Simulation summary

crystal  case  theory  remark  transition level above valence band of monoclinic HfO2 (+2/+1) [eV]  transition level above valence band of monoclinic HfO2 (+1/0) [eV]
O vacancy plus S close to the interface between monoclinic-phase HfO2(001) and amorphous SiO2  0.2 Å inside the m-HfO2 layer, measured from interface 1  HISS  one site in one model; a metastable level in HSE06; the defect moves or rebonds away from this site; includes a wider rearrangement of the stack; the same calculation in HSE06 missed its lab check  3.54  2.56